Simulation summary

| Crystal | Symmetry | Method | Result |
|---|---|---|---|
| monoclinic Pd2 Pt1 V1 | P2$_1$/m, #11 | r²SCAN | net magnetic moment μ 0.00 μB/atom |
| RbRuCl6 | R-3m | r²SCAN+rVV10 | m* of holes parallel to the (001) plane 1.4 m0; m$_h$* (∥ c) 4.4 m0 |
| orthorhombic Mn2 O4 Sr1 | Pmmn, #59 | r²SCAN+U | mean atomic volume 13.3 A^3/atom |
| half-Heusler HoNiBi | - | r²SCAN | electron density-of-states effective mass 2.7 m0; effective DOS N$_c$ (T = 300 K) 1.1e+20 cm⁻³; E$_{CB2}$ − E$_{CB1}$ 1.84 eV; effective hole mass 0.27 m0; m$_h$* (DOS) 0.82 m0; N$_v$ at 300 K 1.9e+19 cm⁻³ |
| monoclinic Ag5 Pt1 | Cm, #8 | r²SCAN | CIE L* 84; colour parameter a* 1; CIELAB b* 5; CIELAB chroma C* 5 |
| hexagonal Te2 V1 Zr6 | P-62m, #189 | r²SCAN + SOC | orbital magnetic moment of vanadium with spins along c -0.032 μ_B; orbital moment per V atom (M ∥ a) -0.033 μ_B |
| triclinic O11 V6 | P-1, #2 | HSE06 | largest sphere-integrated V moment magnitude 1.45 μ_B |
| trigonal Cr1 Ga1 N1 V1 | P-3m1, #164 | r²SCAN | maximum local spin magnetic moment μ$_{spin}$ within a sphere 2.27 μ_B |